Simulation summary

Formula, Space group, System, Theory, Result
InB₃P₄, I-42m, (100) face, DFT-r2SCAN, IP 5.48 eV
RuPd₄Al₄Sn₂, P-3m1, -, DFT-r2SCAN, magnetic moment per atom 0.00 μB/atom
beta-Mn-type Mo₃Re₂C, -, -, DFT-r2SCAN, E_form 0.00 eV/atom
CoNi₂Cu₄, R-3m, -, DFT-r2SCAN, E_form 0.02 eV/atom
ZnBe₄PoTe₄, R3m, Hᵢ, "the study of a defect (r²SCAN, against HSE06's band edges)", "formation energy of the defect with the Fermi level at mid-gap, under growth conditions that favour it 1.44 eV"
NaNi₂Ge₂, I-42m, -, DFT-r2SCAN, volume 17.8 Å³/atom
Sc6(CN2)3N4, C2/m, interstitial He, DFT-r2SCAN, binding energy (BE) of one additional He atom -0.08 eV; volume change on inserting one He atom 1.0 Å3; change in the cell's net magnetic moment due to a single helium interstitial 0.00 μB
Na₃Ca₂TaO₆, Fddd, -, DFT-r2SCAN, E_form -2.77 eV/atom
Li₃Ca₂Rh₉As₇, P-6, face: (0 0 1), r²SCAN+rVV10, average surface energy γ_avg of the Wulff particle 1.36 J m-2; relative area of the most exposed facet family in the Wulff construction 43 %; degree of flatness of the equilibrium particle shape 1; equilibrium crystal shape (ECS) elongation 1.06; sphericity (Wulff construction) 0.96; formation energy at a particle size of 5 nm -0.604 eV/atom
ScOF, P4₂/m, -, r²SCAN+rVV10, rigidity modulus 62 GPa; elastic modulus 162 GPa
Pb₂Gd₂O₇ pyrochlore, -, neutral V_O, DFT-r2SCAN, M_tot(with vacancy) − M_tot(pristine) 0.00 μB
LiCuTe, F-43m, -, r²SCAN+rVV10, hydrogenic donor ionization energy E_D 18.3 meV; effective Bohr radius of a hydrogenic donor 34.3 Å; static dielectric constant for point-charge screening 11.5
Mg₂Zr₃N₅, I4/mmm, (110) face, DFT-PBEsol, surface energy γ 1.37 J m-2
HfRe, Pm-3m, (211) face, DFT-PBEsol, work function φ 4.00 eV
ScTi₃N₄, Cmmm, (201) face, DFT-r2SCAN, r2SCAN molecular adsorption energy of H₂O -0.70 eV
CmGe₂₆Si₂₆P, R3m, -, DFT-r2SCAN, volume 21.6 Å³/atom